1. gas-phase reaction Cd(NEt2)2 → Cd(NHEt)(NEt2) + C2H4: ωB97M-V//PBE0-D3(BJ) (remark: not checked against measurements) ΔH_rxn at 298 K 83.2 kJ mol⁻¹, ΔG (298 K, 1 bar) 33 kJ mol⁻¹, ΔG (500 K, 1 bar) -3 kJ mol⁻¹, ΔG (700 K, 1 bar) -38 kJ mol⁻¹
2. amorphous InGaZnO4 quenched at 270 K/ps, O atom (bonded to 2 In and 1 Zn; 3.39 Å from the defect) at an O vacancy (charge 0; the missing O was bonded to 1 In and 3 Zn; nearest metals In at 1.4 Å, Zn at 1.7 Å, Zn at 2.1 Å, Zn at 2.4 Å and Ga at 3.7 Å): LAK on r2SCAN geometries (remark: such values missed their lab check; a learned potential made the glass) ¹⁷O QCC (C_Q) 3.99 MHz
3. m-HfO2, Mo substituting for Hf (MoHf), N↑ − N↓ equivalent to 0 μB at q = +2 and 1 μB at q = +1: DD-r2SCAN mass-weighted atomic displacement between the relaxed +2 and +1 charge states 1.80 amu^½ Å, largest single-atom relaxation between charge states +2 and +1 0.13 Å
4. AlCl3 adsorbed on Mo(110): detailed balance with unit sticking on rev-vdW-DF2 (remark: this method missed its lab check on binding energies; some starts fell apart, so it may be short-lived) log10 of the desorption rate constant in s⁻¹ at 200 °C -9.1, log10 of the desorption rate constant in s⁻¹ at 300 °C -4.7, log10 of the desorption rate constant in s⁻¹ at 400 °C -1.7
5. diamond cubic Si (space group Fd-3m), substitutional Zn impurity next to the Ni interstitial (Zn_Si–Ni_i), N↑ − N↓ equivalent to 2 μB at q = 0 and 1 μB at q = -1: r2SCAN meta-GGA (remark: the spin is unsure; such energies were too low in their lab check) Eem for electron capture at q = 0 (vertical, if radiative) 0.17 eV, E_opt (vertical), electron photoionization to the conduction band from charge -1 0.32 eV, vertical emission energy for radiative capture of a hole by the defect in charge state -1 0.45 eV, vertical photoionisation energy for hole release from charge state 0 0.60 eV
6. amorphous InGaZnO_x (In/Ga/Zn molar ratio 3/1/2), O atom (bonded to 2 In, 1 Ga and 1 Zn; 3.81 Å from the defect) at interstitial H (charge +1; as a hydroxyl; nearest metals In at 2.4 Å, In at 2.6 Å, In at 2.8 Å, In at 2.9 Å and In at 3.4 Å): r2SCAN meta-GGA (remark: such values missed their lab check; a learned potential made the glass) ¹⁷O QCC (C_Q) 2.86 MHz, electric-field-gradient (EFG) asymmetry η 0.81
7. (101) face of alpha-cristobalite SiO2 with 2.4 O-bound trimethylsilyl groups and 2.4 OH groups per square nanometre, F atom (in C2HF3O2; bonded to C; one of 3 alike) of reacted CF3COOH (turned into C3H4F3O2 (with CH3 from the slab, on Si)), at a coverage of 0.61/nm²: HSE06 ΔSCF on r2SCAN+rVV10 geometries (remark: its lab check passed, but had no case like this; one of several forms of this termination; other products may be lower) F 1s XPS peak position on a binding-energy scale zeroed at the adsorbate-free surface's vacuum level and calibrated with one measured line 693.03 eV
8. tetragonal (P42/nmc) Hf0.5Zr0.5O2 with Y on 12.5% of the cation sites, Ge on 6.25% of the cation sites and compensating vacancies on 3.12% of the O sites, stress-free, one quasi-random Hf13Zr13Y4Ge2O62 cell: r2SCAN+rVV10 (remark: the tetragonal cell is distorted, and is tetragonal only on average) mean BEC of Y 3.97 e, mean BEC of Hf 5.25 e, mean BEC of Zr 5.33 e, mean BEC of Ge 3.80 e, mean BEC of O -2.60 e
9. oxygen at a Σ7 (321)[-111] symmetrical tilt grain boundary in face-centered cubic copper, interstitial solute, 1.05×10¹⁴ atoms/cm²: PBEsol + Landauer transport (remark: the same calculation in r2SCAN missed its lab check on pure metals' clean boundaries; may not be converged) impurity-induced excess boundary resistance (resistance × area) 0.117 fΩ m², area-normalized resistance 0.272 fΩ m², mean electron reflectivity 23.8 %, Landauer conductance per unit area 0.8735 ×10¹⁵ S/m²
10. elementary step *Al(CH3) + *H → *Al + *CH4 over Ru(0001): harmonic transition-state theory on r2SCAN+rVV10//rev-vdW-DF2 (remark: the same calculation in rev-vdW-DF2 missed its lab check on barriers) log10 of the forward rate constant in s⁻¹ at 200 °C, per site at unit coverages -6.8, log10 of the forward rate constant in s⁻¹ at 300 °C, per site at unit coverages -3.4, log10 of the forward rate constant in s⁻¹ at 400 °C, per site at unit coverages -1.0, log10 of the site-normalized backward rate constant in s⁻¹ at unit coverages, 300 °C 3.0
11. amorphous-phase La2Si2O7, reaction La-O + H2O → La-OH + H-O of one molecule with one La-O bond, for cleavage of one 2.16 Å bond selected for a low transition-state energy, where the attacked La has 6 O neighbors and the departing O has 3 La neighbors, with angles of 127° and 138° to the bond at that O: PBE0-D3(BJ) on r2SCAN+rVV10 geometries (remark: a learned potential made the glass; the attacked bond doesn't fully break) calculated Γ-point band gap of the product supercell 6.91 eV
12. amorphous In-Ga-O with In:Ga = 1:1, O atom (bonded to 1 In and 2 Ga; 2.81 Å from the defect) at an O vacancy (charge 0; the missing O was bonded to 3 In; nearest metals In at 1.8 Å, In at 2.0 Å, In at 2.0 Å, Ga at 3.2 Å and In at 3.6 Å): LAK on r2SCAN geometries (remark: such values missed their lab check; a learned potential made the glass) ¹⁷O QCC (C_Q) 5.63 MHz
13. the gas-phase protolysis TiBr4 + HN(CH3)2 → Ti(N(CH3)2)Br3 + HBr: PBE0-D3(BJ)//ωB97X-D3(BJ) (remark: the same calculation in ωB97M-V missed its lab check on activation energies) enthalpy of activation at 298 K (singlet pathway, from separated reactants) 28.9 kJ mol⁻¹
14. CCN* → CN* + C* on the Si-terminated (011) surface of MnP-type RhSi (b < a < c): harmonic transition-state theory on RPBE//rev-vdW-DF2 base-10 logarithm of the forward reaction rate constant in s⁻¹ at 200 °C -7.1, base-10 logarithm of the forward reaction rate constant in s⁻¹ at 300 °C -3.6, base-10 logarithm of the forward reaction rate constant in s⁻¹ at 400 °C -1.2, log10 of the site-normalized backward rate constant in s⁻¹ at unit coverages, 300 °C -2.6
15. AA-stacked bilayer WS2 (parallel, AbA AbA), bottom-up stacking notation, uppercase anions: optB86b-vdW (remark: not checked against measurements; sensitive to the choice of valence shells) E − E(AbA BcB) 65.86 meV per unit cell, vertical separation between the closest atomic planes of neighboring layers 3.653 Å
16. gas-phase reaction P(tBu)3 → PH(tBu)2 + Me2C=CH2: ωB97M-V//PBE0-D3(BJ) (remark: not checked against measurements) ΔH_rxn at 298 K 37.4 kJ mol⁻¹, ΔG (298 K, 1 bar) -26 kJ mol⁻¹, ΔG (500 K, 1 bar) -69 kJ mol⁻¹, ΔG (700 K, 1 bar) -110 kJ mol⁻¹
17. amorphous Si3N4 surface with 4.3 NH2 nm⁻² and 4.3 NH nm⁻², reaction Ru(chd)(CO)3 → Ru(chd)(CO)2* + CO (Ru(chd)(CO)3 = tricarbonyl(1,3-cyclohexadiene)ruthenium) at a full inhibitor layer of acetic acid (bound by AcOH + NH2* → C2H3O2* + NH3; 4.3 per nm²), less one molecule per cell,, 1.16 nm² supercell: optB88-vdW//r2SCAN+rVV10 (remark: not checked against measurements; its edge-sharing tetrahedra may be unusually reactive; one patch of a glass that a learned potential made; the slab has a lower form) reaction energy with the products still adsorbed, referenced to the separated reactants 0.20 eV, E(separated products) − E(separated reactants) 0.58 eV
18. beta-Ga2O3 (space group C2/m), Tc on Ga's site, in its lowest form at each charge: HSE06 hybrid DFT (remark: the supercell may bias an open shell's anisotropy; not checked against measurements) rate of change of the formation energy with equibiaxial tensile strain in (001), charge +1, Fermi level at the top of the valence band -56 meV/%, strain coefficient of the formation energy for uniaxial stress along [100], tension positive, charge state q = +1, EF = VBM -5 meV/%
19. amorphous InGaZnO_x (In/Ga/Zn molar ratio 4/2/3), O atom (bonded to 3 In and 1 Zn at 1.99 to 2.26 Å), quenched sample no. 2, free of defects: HSE06 on r2SCAN geometries (remark: such values missed their lab check; a learned potential made the glass) ¹⁷O QCC (C_Q) 2.24 MHz
20. O2 adsorbed on the hydroxylated monoclinic ZrO2 (-111) surface (4.5 bridging OH/nm²), non-dissociative adsorption, θ = 0.75 nm⁻²: r2SCAN+rVV10 (remark: not checked against measurements) E_slab+ads − E_slab − E_ads,free -0.26 eV
21. amorphous In-Ga-Zn oxide (In:Ga:Zn = 5:1:6), In atom (bonded to 6 O; to 5 O without the defect; 2.95 Å from the defect) at an O vacancy (charge +2; the missing O was bonded to 3 In and 1 Zn; nearest metals In at 2.4 Å, In at 2.5 Å, Zn at 2.7 Å, In at 2.9 Å and Zn at 3.1 Å): r2SCAN meta-GGA (remark: such values missed their lab check, which had only other elements; a learned potential made the glass; the sign means little, as η is near 1) ¹¹⁵In NMR quadrupolar coupling parameter C_Q 293 MHz, electric-field-gradient (EFG) asymmetry η 0.97
22. single Ni adatom on free-standing pristine graphene under 4% biaxial tensile strain: RPBE on r2SCAN+rVV10 geometries (remark: not checked against measurements) Eb for penetration through the sheet, from the landing site 5.47 eV
23. silicon-doped HfO2 in the polar Pca2_1 phase, Si on 6.25% of cation sites, (001) thin film under -2% epitaxial strain, equal biaxial, one Hf30Si2O64 SQS supercell, single-domain, Cartesian 1 along the longest lattice vector of the polar cell, 3 along +P with fluorite as the zero of polarization: r2SCAN+rVV10 (remark: not checked against measurements) elastic tensor component C11 393 GPa, elastic tensor component C22 379 GPa, elastic tensor component C33 418 GPa, elastic tensor component C23 148 GPa, elastic tensor component C13 126 GPa, elastic tensor component C12 159 GPa
24. SiO2 on the basal planes of 4H-SiC, O vacancy (charge +2; 3.8 Å into the amorphous SiO2 from the interface at the C face (000-1) of 4H-SiC; nearest its centre are O at 2.3 Å, Si at 2.6 Å and O at 2.8 Å) in a stack: PBEsol on HSE06 geometries (remark: atoms' shifts narrowly missed their lab check; one small model of the interface; atoms move off their sites) defect-induced Si 2p core-level binding-energy shift without final-state effects, for an individual atom 3.5 Å from the defect centre 1.13 eV, defect-induced Si 2p core-level binding-energy shift without final-state effects, for an individual atom 3.6 Å from the defect centre 1.04 eV, defect-induced Si 2p core-level binding-energy shift without final-state effects, for an individual atom 3.8 Å from the defect centre 0.99 eV, defect-induced Si 2p core-level binding-energy shift without final-state effects, for an individual atom 3.9 Å from the defect centre 0.72 eV, defect-induced O 1s core-level binding-energy shift without final-state effects, for an individual atom 3.9 Å from the defect centre 1.06 eV